beta-Si3N4, pair made of a vacancy on the Si sublattice and a vacancy on the N sublattice, charge +1, spin 1, on the N site with 3 Si at a mean 1.73 Å, about C1 symmetry, nucleus: N with 2 Si at 1.64 Å, 3.09 Å from the atom with the most spin | DFT-HSE06 | smallest-magnitude principal value of the ¹⁴N hyperfine tensor 9.12 MHz | intermediate-magnitude principal value of the ¹⁴N hyperfine tensor 10.5 MHz | A(¹⁴N) principal value (largest in magnitude) 17.1 MHz | core spin-polarisation contribution to the ¹⁴N Fermi contact term -2.80 MHz